γ-Si3N4 [Fd-3m] by PBE+D3(BJ) => E − E(I-43d) -30.33 meV per atom